DFT results

r²SCAN+rVV10 gives one CH4 molecule in SiO$_2$ (amorphous) (static geometry at the minimum-energy site of one simulation cell, centre 3.24 Å from the closest atom of the guest-free glass, closest contact H···O = 2.65 Å) (remark: a learned potential made the glass) a rigid-host harmonic frequency ω of guest mode 13 (in descending order of frequency) of 100 cm⁻¹.

r²SCAN+rVV10 gives one HCl molecule in OSG (SiCOH) with a Si-CH$_2$-Si to Si-O-Si ratio of 1:3 (Si$_{32}$C$_{16}$O$_{48}$H$_{32}$ cell) (static geometry at the minimum-energy site of one simulation cell, centre 3.13 Å from the closest atom of the guest-free glass, closest contact H···O = 1.82 Å) (remark: the glass is a bond-switching model) a highest harmonic vibrational wavenumber of the guest in the rigid glass of 2560 cm⁻¹, a 2nd highest harmonic frequency of the guest (host atoms fixed) of 570 cm⁻¹, a 3rd highest harmonic frequency from the guest-only partial Hessian of 420 cm⁻¹, a rigid-host harmonic frequency ω of guest mode 4 (in descending order of frequency) of 100 cm⁻¹, a rigid-host harmonic frequency ω of guest mode 5 (in descending order of frequency) of 40 cm⁻¹ and a rigid-host harmonic frequency ω of guest mode 6 (in descending order of frequency) of 30 cm⁻¹.

r²SCAN+rVV10 predicts that one CO2 molecule in borophosphosilicate glass (Si$_{28}$B$_6$P$_4$O$_{75}$, B:P:Si = 3:2:14) (TS, one cell's bottleneck, 5 Si/3 B/1 P/9 O ring, center 1.69 Å from nearest pristine-glass atom, min. contact 2.37 Å (C–O)) (remark: the glass is a bond-switching model) has a highest harmonic vibrational wavenumber of the guest in the rigid glass of 2390 cm⁻¹, a 2nd highest harmonic frequency of the guest (host atoms fixed) of 1340 cm⁻¹, a 3rd highest harmonic frequency from the guest-only partial Hessian of 640 cm⁻¹, a rigid-host harmonic frequency ω of guest mode 4 (in descending order of frequency) of 580 cm⁻¹, a rigid-host harmonic frequency ω of guest mode 5 (in descending order of frequency) of 260 cm⁻¹ and a rigid-host harmonic frequency ω of guest mode 6 (in descending order of frequency) of 250 cm⁻¹.

r²SCAN+rVV10 gives one HF molecule in porous organosilicate glass (SiCOH) with a CH3:Si ratio of 2:3 (Si$_{27}$C$_{18}$O$_{45}$H$_{54}$ model) (static geometry at the minimum-energy site of one simulation cell, centre 2.67 Å from the closest atom of the guest-free glass, closest contact H···O = 1.63 Å) (remark: the glass is a bond-switching model) a highest harmonic vibrational wavenumber of the guest in the rigid glass of 3390 cm⁻¹, a 2nd highest harmonic frequency of the guest (host atoms fixed) of 860 cm⁻¹, a 3rd highest harmonic frequency from the guest-only partial Hessian of 720 cm⁻¹, a rigid-host harmonic frequency ω of guest mode 4 (in descending order of frequency) of 190 cm⁻¹, a rigid-host harmonic frequency ω of guest mode 5 (in descending order of frequency) of 70 cm⁻¹ and a rigid-host harmonic frequency ω of guest mode 6 (in descending order of frequency) of 40 cm⁻¹.

r²SCAN+rVV10 predicts that one CO molecule in non-crystalline SiOCN with 11 atom % H (represented by Si$_{40}$O$_{40}$N$_{18}$C$_{10}$H$_{14}$) (at one cell's bottleneck, in a ring of 11 Si, 1 C, 3 N and 7 O atoms, centred 2.24 Å from the nearest atom of the undisturbed glass, closest contact C to H 2.34 Å, at the transition state) (remark: the glass is a bond-switching model; for the intact gas, which may also react with the glass) has a highest harmonic vibrational wavenumber of the guest in the rigid glass of 2150 cm⁻¹, a 2nd highest harmonic frequency of the guest (host atoms fixed) of 220 cm⁻¹, a 3rd highest harmonic frequency from the guest-only partial Hessian of 200 cm⁻¹, a rigid-host harmonic frequency ω of guest mode 4 (in descending order of frequency) of 170 cm⁻¹ and a rigid-host harmonic frequency ω of guest mode 5 (in descending order of frequency) of 130 cm⁻¹.

r²SCAN+rVV10 predicts that one H2O molecule in hydrogenated amorphous silicon carbonitride (SiCN:H) with 39% H (modelled as Si36N22C28H54) (at one cell's bottleneck, in a ring of 13 Si, 10 C and 3 N atoms, centred 1.92 Å from the nearest atom of the undisturbed glass, closest contact H to H 1.95 Å, at the transition state) (remark: the glass is a bond-switching model; for the intact gas, which may also react with the glass) has a rigid-host harmonic frequency ω of guest mode 7 (in descending order of frequency) of 200 cm⁻¹ and a rigid-host harmonic frequency ω of guest mode 8 (in descending order of frequency) of 110 cm⁻¹.

r²SCAN+rVV10 predicts that one CO molecule in amorphous SiC:H dielectric whose H atomic fraction is 42% (represented by Si$_{40}$C$_{44}$H$_{60}$) (static geometry at the minimum-energy site of one simulation cell, centre 2.43 Å from the closest atom of the guest-free glass, closest contact C···H = 2.40 Å) (remark: the glass is a bond-switching model; for the intact gas, which may also react with the glass) has a highest harmonic vibrational wavenumber of the guest in the rigid glass of 2160 cm⁻¹, a 2nd highest harmonic frequency of the guest (host atoms fixed) of 150 cm⁻¹, a 3rd highest harmonic frequency from the guest-only partial Hessian of 140 cm⁻¹, a rigid-host harmonic frequency ω of guest mode 4 (in descending order of frequency) of 130 cm⁻¹, a rigid-host harmonic frequency ω of guest mode 5 (in descending order of frequency) of 70 cm⁻¹ and a rigid-host harmonic frequency ω of guest mode 6 (in descending order of frequency) of 50 cm⁻¹.

r²SCAN+rVV10 predicts that one NH3 molecule in OSG (SiCOH) with one methyl group per Si atom (modeled as Si$_{22}$C$_{22}$O$_{33}$H$_{66}$) (static geometry at the minimum-energy site of one simulation cell, centre 2.37 Å from the closest atom of the guest-free glass, closest contact H···O = 2.27 Å) (remark: the glass is a bond-switching model) has a rigid-host harmonic frequency ω of guest mode 7 (in descending order of frequency) of 280 cm⁻¹, a rigid-host harmonic frequency ω of guest mode 8 (in descending order of frequency) of 230 cm⁻¹, a rigid-host harmonic frequency ω of guest mode 9 (in descending order of frequency) of 200 cm⁻¹, a rigid-host harmonic frequency ω of guest mode 10 (in descending order of frequency) of 120 cm⁻¹ and a rigid-host harmonic frequency ω of guest mode 11 (in descending order of frequency) of 110 cm⁻¹.

r²SCAN+rVV10 predicts that one CH4 molecule in a-SiOC (9 at.% C, H-free, Si$_{42}$C$_{10}$O$_{64}$ supercell) (TS at one cell's bottleneck, 12 Si/1 C/11 O ring, center 2.7 Å from nearest undisplaced glass atom, min. contact H–O 2.16 Å) (remark: the glass is a bond-switching model) has a rigid-host harmonic frequency ω of guest mode 13 (in descending order of frequency) of 130 cm⁻¹.

r²SCAN+rVV10 predicts that one CO2 molecule in organosilicate glass (SiCOH) with CH3/Si = 1/3 (Si$_{30}$C$_{10}$O$_{55}$H$_{30}$ model) (static geometry at the minimum-energy site of one simulation cell, centre 2.32 Å from the closest atom of the guest-free glass, closest contact O···H = 2.48 Å) (remark: the glass is a bond-switching model) has a rigid-host harmonic frequency ω of guest mode 7 (in descending order of frequency) of 90 cm⁻¹, a rigid-host harmonic frequency ω of guest mode 8 (in descending order of frequency) of 80 cm⁻¹ and a rigid-host harmonic frequency ω of guest mode 9 (in descending order of frequency) of 60 cm⁻¹.